Simulation summary

[PBEsol ΔSCF on r²SCAN+rVV10 geometries] clean β-Si3N4(0001) surface, N atom (bonded to H and 2 Si, and to Si of the surface) of intact adsorbed SiMe3(NHSiMe3), coverage 0.67 per nm² (remark: its lab check passed, but had no case like this; the surface is metastable, as it has a lower form; at best metastable, as a reacted form is lower): BE(N 1s) relative to E_vac of the surface prior to adsorption (single-line experimental calibration) = 405.19 eV, N 1s CLS relative to the substrate component = 2.38 eV
[PBEsol ΔSCF on r²SCAN+rVV10 geometries] AlN(10-10) with 1 ML of NH2 on Al and 1 ML of H on N (1 ML = one per top-layer atom of that element), surface N atom (bonded to 2 H and Al, and to Zr of the adsorbate; 0.1 Å above the adsorbate-free surface's top heavy atom; one of 2 alike) beside intact adsorbed ZrCl4, coverage 1.08 per nm² (remark: its lab check passed, but had no case like this): BE(N 1s) relative to E_vac of the surface prior to adsorption (single-line experimental calibration) = 402.55 eV, N 1s CLS relative to the substrate component = 1.61 eV
[PBEsol ΔSCF on r²SCAN+rVV10 geometries] (101) surface of α-cristobalite SiO2 with OCH3 at a coverage of 4.9 nm⁻², N atom (in C2H6N; bonded to 2 C, and to C of the surface) of reacted SiMe3(NMe2) (split into C3H9Si (on O) and C3H9N (with CH3 from the slab, with no bond to the surface)), coverage 0.61 per nm² (remark: its lab check passed, but had no case like this; other products may be lower): BE(N 1s) relative to E_vac of the surface prior to adsorption (single-line experimental calibration) = 404.02 eV